PCl3 on fluorinated monoclinic HfO2(-111) with 18.3 F/nm² (molecular adsorption, coverage 0.76 nm⁻²) was studied in r²SCAN+rVV10 (remark: the surface is metastable, as it has a lower form), where its deformation energy of the surface equals 0.13 eV, its deformation energy of the adsorbate equals 0.03 eV, its interaction energy of the deformed adsorbate and surface equals -0.72 eV, its nonlocal dispersion term of the adsorption energy equals -0.39 eV, its zero-point energy change on adsorption equals 0.03 eV and its highest harmonic wavenumber of the adsorbate equals 522 cm-1. Within r²SCAN+rVV10, Cr(CO)6 on α-quartz SiO2(0001) with 9.7 geminal silanols per nm² (molecular adsorption, coverage 0.70 nm⁻²) is found to have a deformation energy of the surface of 0.02 eV, a deformation energy of the adsorbate of 0.00 eV, an interaction energy of the deformed adsorbate and surface of -0.60 eV and a nonlocal dispersion term of the adsorption energy of -0.36 eV. Within r²SCAN+rVV10, S* on clean Co(0001) (coverage of 1.19 nm⁻²) is found to have a deformation energy of the surface of 0.12 eV, an interaction energy of the deformed adsorbate and surface of -5.40 eV, a nonlocal dispersion term of the adsorption energy of -0.19 eV, a zero-point energy change on adsorption of 0.04 eV and a highest harmonic wavenumber of the adsorbate of 402 cm-1. CF3I-adsorbed hydroxylated α-Al2O3 (0001) surface, 15.3 bridging OH groups/nm² (molecular adsorption, coverage 0.73 nm⁻²) was studied in r²SCAN+rVV10, where its deformation energy of the surface equals 0.04 eV, its deformation energy of the adsorbate equals 0.01 eV, its interaction energy of the deformed adsorbate and surface equals -0.61 eV, its nonlocal dispersion term of the adsorption energy equals -0.21 eV, its zero-point energy change on adsorption equals 0.01 eV and its highest harmonic wavenumber of the adsorbate equals 1135 cm-1. Within r²SCAN+rVV10, GaCl3 adsorbed on the clean anatase TiO2(101) surface (molecular adsorption, coverage 0.86 nm⁻²) is found to have a deformation energy of the surface of 0.81 eV, a deformation energy of the adsorbate of 0.76 eV, an interaction energy of the deformed adsorbate and surface of -3.80 eV, a nonlocal dispersion term of the adsorption energy of -0.42 eV, a zero-point energy change on adsorption of 0.03 eV and a highest harmonic wavenumber of the adsorbate of 427 cm-1. tricarbonyl(1,3-cyclohexadiene)ruthenium adsorbed on bare Mo(110) (molecular adsorption, coverage 0.89 nm⁻²) was studied in r²SCAN+rVV10, where its deformation energy of the surface equals 0.79 eV, its deformation energy of the adsorbate equals 4.76 eV, its interaction energy of the deformed adsorbate and surface equals -11.18 eV and its nonlocal dispersion term of the adsorption energy equals -1.07 eV. atomic Cl adsorbed on bare β-Mo2N(001) (coverage of 0.69 nm⁻²) was studied in r²SCAN+rVV10 (remark: the surface is metastable, as it has a lower form; a bond of the surface opens), where its deformation energy of the surface equals 0.11 eV, its interaction energy of the deformed adsorbate and surface equals -4.55 eV, its nonlocal dispersion term of the adsorption energy equals -0.14 eV, its zero-point energy change on adsorption equals 0.03 eV and its highest harmonic wavenumber of the adsorbate equals 275 cm-1. SiF4 adsorbed on the clean TiN(100) surface (molecular adsorption, coverage 0.86 nm⁻²) was studied in r²SCAN+rVV10, where its deformation energy of the surface equals 0.51 eV, its deformation energy of the adsorbate equals 4.01 eV, its interaction energy of the deformed adsorbate and surface equals -6.33 eV, its nonlocal dispersion term of the adsorption energy equals -0.38 eV, its zero-point energy change on adsorption equals 0.02 eV and its highest harmonic wavenumber of the adsorbate equals 898 cm-1.